With HSE06 on r²SCAN geometries, we obtain for a Ga atom (bonded to 4 O; 3.79 Å from the defect) at an O vacancy (charge +2; the missing O was bonded to 1 In and 2 Zn; nearest metals Zn at 2.2 Å, In at 2.4 Å, Zn at 3.0 Å, Ga at 3.1 Å and Ga at 3.2 Å) in InGaZnO4 (amorphous, low density, 5.24 g/cm³) (remark: such values missed their lab check; a learned potential made the glass) a nuclear quadrupole coupling constant C_Q of ⁷¹Ga of 21.4 MHz.